Calculated properties

r²SCAN run on C (Fd-3m), Ge on C's site next to Mg on C's site, net spin 1 μB at charge -1 and 0 μB at charge -2 (remark: it has rearranged away from the named sites; the pair isn't bound at some charges; one charge would lose its carrier to a band; such energies were too low in their lab check) finished: vertical photoionization energy for electron emission from charge state -2 = 0.32 eV, Eem^vert (h⁺ capture, initial q = -2) = 4.04 eV
r²SCAN run on cubic O3Y2, Bi_Y defect, 6-fold O-coordinated Y site, mean distance 2.28 Å, total magnetic moment 1 μB for q = -3 and 0 μB for q = -4 (remark: one charge is never the lowest (negative U); it has rearranged away from the named sites; the same atoms are lower as another defect; such energies were too low in their lab check) finished: vertical photoionization energy for electron emission from charge state -4 = 1.19 eV